Simulation summary

WC predicts that Sn_Nb (6-fold site) in barium niobium oxide (Ba5Nb4O15) (space group P-3m1, No. 164) (1/4 substitution) has a net spin magnetization integrated over the cell of 0.937 Bohr magnetons and a maximum local spin moment of 0.172 Bohr magnetons. DFT-r2SCAN predicts that B_Si in β-NaFeO2-type MgSiN2 (1/8 substitution) has a net spin magnetization integrated over the cell of 1 Bohr magnetons and a maximum local spin moment of 0.262 Bohr magnetons. WC predicts that S_F in B2 KF (1/16 substitution) has a net spin magnetization integrated over the cell of 1 Bohr magnetons and a maximum local spin moment of 0.694 Bohr magnetons. DFT (LDA) gives neutral H_i in Tl2HgSiTe4 (space group I-42m, No. 121) (32 atoms per supercell) (remark: doubtful: the moment doesn't fit the electron count, so bands are partly filled on this k-mesh) a net spin magnetization integrated over the cell of 0.537 Bohr magnetons and a maximum local spin moment of 0.175 Bohr magnetons. TASK predicts that Ra substituting for Rb (5-fold site) in RbSO2H (space group C2/m) (1 in 8) has a net spin magnetization integrated over the cell of 1.003 Bohr magnetons and a maximum local spin moment of 0.353 Bohr magnetons. PBEsol+D3(BJ) gives Au substituting for Zn in zinc-blende ZnS (space group F-43m) (3.7% Au) (remark: doubtful) a net spin magnetization integrated over the cell of 0.003 Bohr magnetons and a maximum local spin moment of 0.001 Bohr magnetons. r2SCAN+D3(BJ) gives neutral V_Fr in francium magnesium sulfide (Fr2MgS2) (space group Ibam, No. 72) (30 atoms per supercell) a net spin magnetization integrated over the cell of 0.952 Bohr magnetons and a maximum local spin moment of 0.111 Bohr magnetons. WC predicts that In_Pd in K2PdF3Cl (space group Amm2, No. 38) (1/4 substitution) has a net spin magnetization integrated over the cell of 1 Bohr magnetons and a maximum local spin moment of 0.697 Bohr magnetons. DFT-PBEsol predicts that Ge substituting for In (site 2 of 2) in In2GaAl3As6 (space group P3m1) (1 in 8) (remark: doubtful: the moment doesn't fit the electron count, so bands are partly filled on this k-mesh) has a net spin magnetization integrated over the cell of 0.553 Bohr magnetons and a maximum local spin moment of 0.068 Bohr magnetons. PBEsol+SOC gives O_Br in Cs2PtCl2Br2 (space group Pmm2, No. 25) (1/8 substitution) (remark: doubtful: the moment doesn't fit the electron count, so bands are partly filled on this k-mesh) a net spin magnetization integrated over the cell of 0.629 Bohr magnetons, a maximum local spin moment of 0.265 Bohr magnetons and a largest magnitude of the atomic orbital moment μ_L of 0.091 Bohr magnetons. HISS gives Cl_S (4-fold site) in barium cobalt sulfide (BaCo2S3) (space group Cmcm, No. 63) (1/12 substitution) (remark: doubtful: the cells may be in different spin or electronic states, so their differences needn't come from the stated change) a net spin magnetization integrated over the cell of 17 Bohr magnetons and a maximum local spin moment of 2.451 Bohr magnetons. DFT-r2SCAN predicts that neutral V_Sr in Sr2ScSbO6 (space group I4/m, No. 87) (30 atoms per supercell) has a net spin magnetization integrated over the cell of 2 Bohr magnetons and a maximum local spin moment of 0.179 Bohr magnetons.